Pm-3m NbIr3(110) on Pnma Sb2S3(100) by r2SCAN+rVV10 with HSE06 band edges (remark: this method failed a lab check: a barrier's change between two metals on one substrate) => n-type Schottky barrier 0.953 eV, p-type Schottky barrier 0.832 eV
Sr3SiO5(110) covered by BiGaO3(010) by r2SCAN+rVV10 => W_sep 0.975 J m⁻², shortest interatomic distance across the interface 2.04 Å, interface dipole (ID) 0.638 eV